Q: What does HSE06 ΔSCF on r²SCAN geometries give for magnesium on the copper site complexed with sodium on the copper site (Mg_Cu–Na_Cu) in cuprite Cu2O (charge +1, atom: Na with 4 O at 2.23 to 2.32 Å and 5 Cu at 2.57 to 2.85 Å, part of the defect) (remark: such values missed their lab check, which had only other elements)?
A: The Na 1s binding energy minus that of sodium substituting for copper in charge state 0 is 0.53 eV.

Q: What does r²SCAN ΔSCF give for Na on Zn's site next to a vacancy of S in zinc-blende ZnS (F-43m) (charge -1, atom: Na with 3 S at 2.63 Å and 3 Zn at 3.15 to 3.16 Å, part of the defect) (remark: such values missed their lab check, which had only other elements)?
A: The Na 1s binding energy minus that of sodium substituting for zinc in charge state -1 is 0.84 eV, the Na 1s BE shift due to initial-state effects, relative to the Na-on-Zn defect at q = -1 is 0.91 eV and the final-state contribution to the Na 1s core-level shift relative to Na on the Zn site in charge state -1 is -0.07 eV.

Q: What does r²SCAN ΔSCF give for gallium on the silicon site complexed with interstitial sodium (Ga_Si–Na_i) in quartz (SiO2) (P3_221) (charge 0, atom: Na with 6 O at 2.16 to 2.69 Å, part of the defect) (remark: such values missed their lab check, which had only other elements)?
A: The Na 1s BE shift referenced to the Na_i defect with charge +1 is -1.27 eV, the initial-state term of ΔE_B(Na 1s) (reference: interstitial Na, defect charge +1) is -1.21 eV and the final-state screening term in ΔE_B(Na 1s) relative to Na_i(q = +1) is -0.06 eV.